DFT results

Crystal	Symmetry	measured	Theory	Result
TiTeSe	P-3m1	TiTeSe (CdI2 type, P-3m1): density 5.79 g/cm³ (X-ray diffraction)	DFT (r2SCAN)	D_calc 5.47 g/cm^3; signed distance to the hull of all other phases (positive above) 24 meV per atom; cohesive energy of the solid 4.21 eV atom⁻¹; total DOS at the Fermi energy 0.35 per eV per atom
RbInH4	I4_1/a	-	r2SCAN+rVV10	D_calc 3.16 g/cm^3; signed distance to the hull of all other phases (positive above) 32 meV per atom; cohesive energy of the solid 2.27 eV atom⁻¹
MgCuGe	P4/nmm	-	DFT-PBEsol	D_calc 5.49 g/cm^3; total DOS at the Fermi energy 0.29 per eV per atom
barium zincate	Pnma	-	DFT (r2SCAN)	D_calc 6.15 g/cm^3; cohesive energy of the solid 4.50 eV atom⁻¹
NaAuTe	Cmme	-	DFT (r2SCAN)	D_calc 6.22 g/cm^3; signed distance to the hull of all other phases (positive above) 23 meV per atom; cohesive energy of the solid 2.86 eV atom⁻¹
Ni2GeO4	Fd-3m	-	r2SCAN+U	D_calc 6.03 g/cm^3; signed distance to the hull of all other phases (positive above) -49 meV per atom
TlCuO	Cmcm	-	r2SCAN+rVV10	D_calc 8.75 g/cm^3; cohesive energy of the solid 3.65 eV atom⁻¹
Mo2Cu3Ga8	I-43d	-	DFT (r2SCAN)	D_calc 7.41 g/cm^3; signed distance to the hull of all other phases (positive above) -34 meV per atom; cohesive energy of the solid 3.71 eV atom⁻¹; total DOS at the Fermi energy 0.27 per eV per atom
CsLiSn2O3	R-3c	-	r2SCAN+rVV10	D_calc 4.63 g/cm^3; signed distance to the hull of all other phases (positive above) 52 meV per atom; cohesive energy of the solid 4.23 eV atom⁻¹
germanium dibromide	Pnma	-	DFT (r2SCAN)	D_calc 4.05 g/cm^3; signed distance to the hull of all other phases (positive above) 29 meV per atom; cohesive energy of the solid 2.74 eV atom⁻¹
CaZnB2	R3m	-	DFT (r2SCAN)	D_calc 3.92 g/cm^3; signed distance to the hull of all other phases (positive above) 443 meV per atom; cohesive energy of the solid 3.95 eV atom⁻¹; total DOS at the Fermi energy 0.29 per eV per atom
LaPtGe	I4_1md	-	DFT (r2SCAN)	D_calc 9.76 g/cm^3; signed distance to the hull of all other phases (positive above) -69 meV per atom; cohesive energy of the solid 5.70 eV atom⁻¹; total DOS at the Fermi energy 0.57 per eV per atom
AuScO2	R-3m	-	DFT (r2SCAN)	D_calc 8.24 g/cm^3; signed distance to the hull of all other phases (positive above) 18 meV per atom; cohesive energy of the solid 5.71 eV atom⁻¹
potassium selenide	Pnma	K2Se (Fm-3m): cohesive energy 2.7 eV per atom (heats of formation); K2Se (phase not stated): density 2.29 g/cm³ (cubic)	DFT (r2SCAN)	D_calc 2.55 g/cm^3; signed distance to the hull of all other phases (positive above) 15 meV per atom; cohesive energy of the solid 2.69 eV atom⁻¹
sodium metaaluminate	I-42d	NaAlO2 (β, Pna21): density 2.74 g/cm³	DFT (r2SCAN)	D_calc 2.79 g/cm^3
calcium fluorosilicate	R3	CaSiF6 (phase not stated): density 2.66 g/cm³ (291 K)	DFT (r2SCAN)	D_calc 2.96 g/cm^3; signed distance to the hull of all other phases (positive above) 66 meV per atom; cohesive energy of the solid 5.21 eV atom⁻¹
Ba2TbTaO6	I4/m	-	DFT (r2SCAN)	D_calc 7.76 g/cm^3; signed distance to the hull of all other phases (positive above) -79 meV per atom
YCuOS	P4/nmm	-	r2SCAN+rVV10	D_calc 5.57 g/cm^3; signed distance to the hull of all other phases (positive above) 30 meV per atom; cohesive energy of the solid 5.88 eV atom⁻¹
ThZrF8	P-42m	-	DFT (r2SCAN)	D_calc 6.20 g/cm^3; signed distance to the hull of all other phases (positive above) 33 meV per atom; cohesive energy of the solid 6.09 eV atom⁻¹
Pt2Te3	R-3m	-	rev-vdW-DF2	D_calc 10.60 g/cm^3; signed distance to the hull of all other phases (positive above) 0 meV per atom; total DOS at the Fermi energy 0.29 per eV per atom
ZrHS	P4/nmm	-	DFT (r2SCAN)	D_calc 4.78 g/cm^3; cohesive energy of the solid 4.83 eV atom⁻¹; total DOS at the Fermi energy 0.626 per eV per atom
NaZr2N3	P-3m1	-	DFT (r2SCAN)	D_calc 5.30 g/cm^3; signed distance to the hull of all other phases (positive above) -117 meV per atom; cohesive energy of the solid 6.07 eV atom⁻¹
CaScO(BO3)	P21/m	-	DFT (r2SCAN)	D_calc 3.29 g/cm^3; signed distance to the hull of all other phases (positive above) 9 meV per atom; cohesive energy of the solid 6.73 eV atom⁻¹
gold cyanide	P6mm	density 7.14 g/cm³ (hexagonal)	r2SCAN+D4	D_calc 7.42 g/cm^3; signed distance to the hull of all other phases (positive above) 376 meV per atom
LiMg2In	Pmmn	-	DFT-PBE	D_calc 3.33 g/cm^3; signed distance to the hull of all other phases (positive above) -7 meV per atom; cohesive energy of the solid 1.90 eV atom⁻¹; total DOS at the Fermi energy 0.25 per eV per atom
KLiBe2F6	P1	-	r2SCAN+rVV10	D_calc 2.43 g/cm^3; signed distance to the hull of all other phases (positive above) 19 meV per atom; cohesive energy of the solid 4.96 eV atom⁻¹
Cs2TeSeS	Pnma	-	r2SCAN+rVV10	D_calc 4.57 g/cm^3; signed distance to the hull of all other phases (positive above) 20 meV per atom; cohesive energy of the solid 2.99 eV atom⁻¹
MgZn2P2	P-3m1	-	DFT (r2SCAN)	D_calc 4.17 g/cm^3; signed distance to the hull of all other phases (positive above) -28 meV per atom; cohesive energy of the solid 2.77 eV atom⁻¹
AgLuS2	I4_1md	-	DFT (r2SCAN)	D_calc 6.85 g/cm^3; signed distance to the hull of all other phases (positive above) 22 meV per atom; cohesive energy of the solid 4.77 eV atom⁻¹
YNiBN	P4/nmm	-	DFT (r2SCAN)	D_calc 6.31 g/cm^3; signed distance to the hull of all other phases (positive above) -16 meV per atom; cohesive energy of the solid 6.15 eV atom⁻¹; total DOS at the Fermi energy 0.33 per eV per atom
Nb2Se3	P2_1/m	density 7.012 g/cm³ (Mo2S3 type, X-ray density, X-ray diffraction)	r2SCAN+rVV10	D_calc 6.93 g/cm^3; signed distance to the hull of all other phases (positive above) 29 meV per atom; cohesive energy of the solid 5.35 eV atom⁻¹; total DOS at the Fermi energy 0.40 per eV per atom
PdCuZn2	Fm-3m	-	DFT (r2SCAN)	D_calc 9.39 g/cm^3; signed distance to the hull of all other phases (positive above) 25 meV per atom; cohesive energy of the solid 3.06 eV atom⁻¹; total DOS at the Fermi energy 0.30 per eV per atom